Computed values

Zr3Au3Cu2 (P-62m), (10-10) surface, 11.9 Å film
functional: HSE06 hybrid DFT
calculated band gap: 0.00 eV

YScPt2 (Fm-3m, No. 225)
functional: DFT-LDA
N(E) within ~0.4 eV of EF: 0.630 states/eV per atom

Pt8Al (I4/mmm, No. 139), (100) facet, 4.1 Å film
functional: HSEsol
remark: doubtful: it includes the strain energy of another functional's geometry
surface energy: 2.57 J m⁻²

Cu2SbTe3 (Cc, No. 9)
functional: r2SCAN meta-GGA
volume per atom: 28.8 Å³ per atom

Rb3PoH (R-3m, No. 166), neutral rubidium interstitial (Rb_i), 35-atom cell
functional: DSH
calculated largest eigenvalue gap in the neighborhood of the Fermi level: 2.664 eV
maximum local spin moment: 0.072 Bohr magnetons

CuNi3Sn2Sb (Cm, No. 8)
functional: DFT (PBEsol)
volume per atom: 16.4 Å³ per atom

NaSrCuF6 (P312, No. 149), neutral copper interstitial (Cu_i), 27-atom cell, from the pure elements
functional: SevenNet-l3i5 (machine-learned potential)
formation energy: -2.19 eV

Ba2Sr8Mg (C2/m, No. 12), (001) facet, 8.7 Å film
functional: HSE06 hybrid DFT
work function φ: 2.68 eV

Rh3Cu (I4/mmm, No. 139)
functional: DFT (PBEsol)
C33: 357.4 GPa
C44: 140.6 GPa
Poisson's ratio (Voigt–Reuss–Hill average): 0.312
vL (polycrystal): 5.857 km s⁻¹
transverse sound velocity vt of the polycrystalline aggregate: 3.059 km s⁻¹
elastic-constant Debye temperature TD: 432.4 K

LaPtAuGa2 (P4/nmm, No. 129)
functional: DFT (PBEsol)
C44: 38.22 GPa
Poisson's ratio (Voigt–Reuss–Hill average): 0.394
vL (polycrystal): 3.715 km s⁻¹
transverse sound velocity vt of the polycrystalline aggregate: 1.555 km s⁻¹
elastic-constant Debye temperature TD: 193.7 K

D022 TaPd3 (I4/mmm, No. 139)
functional: r2SCAN-L
N(E) within ~0.4 eV of EF: 0.400 states/eV per atom

AgZnGaS3 (Cm), (010) surface, 3.8 Å film
functional: HSE06 hybrid DFT
conduction band minimum below the vacuum level: 3.18 eV

B5P2AsSb2 (C2, No. 5), (100) facet, 15.3 Å film
functional: SG4
surface energy: 1.86 J m⁻²

Ti5TaCo6 (Cmmm, No. 65)
functional: MACE-MPA-0 (machine-learned potential)
compression modulus: 166 GPa

Nb3WMo2 (Imma, No. 74)
functional: SG4
remark: doubtful: it includes the strain energy of another functional's geometry
formation energy from the elements: -0.10 eV per atom

GeSi7 (P2/c, No. 13)
functional: DFT (PBEsol)
remark: doubtful: the k-points may have missed a band edge, or a crossing of bands
calculated largest eigenvalue gap in the neighborhood of the Fermi level: 0.484 eV
calculated E_gap (HOMO-LUMO): 0.484 eV

PdSeO3, neutral Pd vacancy in a sheet, 40-atom cell
functional: MS-PBEl
calculated largest eigenvalue gap in the neighborhood of the Fermi level: 1.009 eV
calculated E_gap (HOMO-LUMO): 0.000 eV

BaTl2S2 (R-3m, No. 166), zinc on the thallium site (ZnTl), 1 in 14
functional: MACE-MPA-0 (machine-learned potential)
remark: doubtful: it includes the strain energy of another functional's geometry
ΔE_sub: 0.84 eV

CsSiP2O7F (P2_1, No. 4), germanium on the phosphorus site (GeP) (site 2 of 2), 1 in 8
functional: HSE06 hybrid DFT
calculated largest eigenvalue gap in the neighborhood of the Fermi level: 4.820 eV
calculated E_gap (HOMO-LUMO): 1.905 eV
net μ_spin per cell: 1 Bohr magnetons
maximum local spin moment: 0.780 Bohr magnetons

Cs2Cd2OSe2 (C2/m), (010) surface, 4.3 Å film
functional: HISS+SOC
calculated minimum vertical band gap: 2.633 eV

CaRhGa3 (I4mm, No. 107), (100) facet, 8.4 Å film
functional: r2SCAN meta-GGA
surface energy: 1.01 J m⁻²

CaAl2Se4 (I422, No. 97), (100) facet, 11.2 Å film
functional: r2SCAN meta-GGA
surface energy: 0.19 J m⁻²

ZrNiGa (P-62m, No. 189), niobium on the zirconium site (NbZr), 1 in 9
functional: HISS
N(E) within ~0.4 eV of EF: 0.297 states/eV per atom

Cu3Si (tricopper silicide) (C2/m, No. 12), indium on the silicon site (InSi), 1 in 8
functional: DFT (PBEsol)
N(E) within ~0.4 eV of EF: 0.299 states/eV per atom